Computed values

With r²SCAN, we obtain for AgCl3Ni (R3c, #161) an atomic volume of 20 A^3/atom.
Calculations on F7KPdRu (C2/c, #15) with a study of an altermagnet's splitting in HSE06 (with r²SCAN's k-mesh correction) (remark: from a coarse k-mesh) yield a HSE06 mean altermagnetic band splitting of 0.036 eV.
With PBE, we obtain for SiZr (Fm-3m, #225) an E_f of -0.7 eV per atom. Experiment gives SiZr (phase not stated) a formation enthalpy of -35.4 kcal/mol (298 K).
With r²SCAN+rVV10, we obtain for CTe2Th2 (R-3m, #166) a net magnetic moment μ of 0.0 μB/atom.
Calculations on Ba4Bi2Pb (I-42d, #122) with r²SCAN yield an E_f of -1.0 eV per atom.
Calculations on Cu3S3Sc (R-3, #148) with r²SCAN yield a net magnetic moment μ of 0.0 μB/atom.
Calculations on Pb3(AsO4)2 (C2) with DD-r²SCANH with spin-orbit coupling yield a bandgap difference (lowest direct − fundamental, DD-r2SCANH) of 0.01 eV.
Calculations on CuFeO4Sr2 (P4/mmm, #123) with a learned potential, which relaxed it where DFT didn't yield a MLIP-relaxed volume of 14.57 A^3/atom, a ΔE_f (MLIP-only relaxation) of -2.247 eV per atom and an energy above hull after MLIP-only relaxation of 34 meV per atom.
With HSE06, we obtain for Cu4RaSe4Sn (Amm2, #38) an E_f of -0.7 eV per atom.
Calculations on La3Bi5O8Te4 (Cm) with r²SCAN+D4 yield an atomic volume of 21 A^3/atom.
With r²SCAN+rVV10, we obtain for Mg2CdSb2 (P-3m1) a theoretical density of 5.06 g/cm3, a decomposition energy (negative if stable) of 66 meV per atom, a crystal binding energy relative to isolated atoms of 2.39 eV per atom and a DOS at the Fermi level of 0.06 per eV per atom.
With r²SCAN+rVV10, we obtain for PbSe4Tl2Zr (C2/c, #15) a theoretical density of 7.56 g/cm3, a decomposition energy (negative if stable) of -10 meV per atom and a crystal binding energy relative to isolated atoms of 4.04 eV per atom.
With r²SCAN, we obtain for HfIr (P213) a net magnetic moment μ of 0.0 μB/atom.
With an independent-particle absorption spectrum (r²SCAN, shifted to HSE06's gap), we obtain for Cs2KO4Rb (C2, #5) (gap: HSE06, wavelength: 589, thickness: 500) a V_d of 25.6.
With r²SCAN+U, we obtain for K2MnO12V4 (P2_1/c, #14) an E_f of -2.4 eV per atom.
With r²SCAN, we obtain for Ni6Pa8Sn (R-3, #148) a theoretical density of 13.13 g/cm3, a decomposition energy (negative if stable) of 45 meV per atom, a crystal binding energy relative to isolated atoms of 5.76 eV per atom and a DOS at the Fermi level of 1.24 per eV per atom.
With r²SCAN+rVV10, we obtain for I2SeSr2 (P-3m1, #164) an atomic volume of 39 A^3/atom.
With r²SCAN+rVV10, we obtain for BiEuPt (F-43m, #216) a theoretical density of 11.61 g/cm3, a decomposition energy (negative if stable) of 71 meV per atom, a crystal binding energy relative to isolated atoms of 4.55 eV per atom and a DOS at the Fermi level of 1.61 per eV per atom.
With r²SCAN+rVV10, we obtain for I3KSr (Pnma, #62) an atomic volume of 44 A^3/atom.
With r²SCAN, we obtain for BCuNi2O5 (P2/m, #10) a maximum local moment m_max of 1.66 μB, a magnetisation μ_0M of 0.26 T, an absolute value of the spin polarization at E_F of 61 % and a lowest energy among non-FM spin configurations, referenced to FM of -18 meV per magnetic atom.
Calculations on H4ScV (I4_1/amd, #141) with HSE06 yield a calculated VBM–CBM gap of 0.0 eV.
With r²SCAN, we obtain for AsB4CuS3 (Pm, #6) a net magnetic moment μ of 0.0 μB/atom.
With PBEsol+DMFT at 600 K, paramagnetic, we obtain for Cl3LiV (P6_322, #182) (double counting: following, kelvin: 600) an E_g (DMFT, paramagnetic) of 2.6 eV, a largest long-lived local moment along one axis in paramagnetic DMFT of 2.9 μB and a largest equal-time local moment along one axis in DMFT of 3.01 μB.
With r²SCAN, we obtain for Gd2O7Os (Cc, #9) a net magnetic moment μ of 0.0 μB/atom.
Calculations on Ac2AgCd (Fm-3m, #225) with linear response in PBEsol yield an electron-phonon coupling constant λ of 0.72.
With PBE, we obtain for IrSiTh (I4_1md, #109) an E_f of -1.0 eV per atom.
With r²SCAN, we obtain for CaI6K2Sn (P2_1/m, #11) an atomic volume of 54 A^3/atom.
Calculations on ullmannite (NiSSb) with PBE yield an E_f of -0.3 eV per atom.
Calculations on Ca2HfO4 (P2_1/c, #14) with r²SCAN+rVV10 yield an E_f of -3.5 eV per atom.
With r²SCAN, we obtain for marcasite-type OsP2 (Pnnm, #58) a shear modulus of 171.6 GPa and a modulus of elasticity of 410 GPa.
With r²SCAN+D4, we obtain for Br2Cu (C2/m, #12) a theoretical density of 4.85 g/cm3 and a decomposition energy (negative if stable) of -88 meV per atom. When it is measured, the density is 4.71 g/cm³ (293 K).
With r²SCAN+rVV10, we obtain for Th4Si3Cl2 (P-3m1) a calculated isolated monolayer bandgap of 0.00 eV.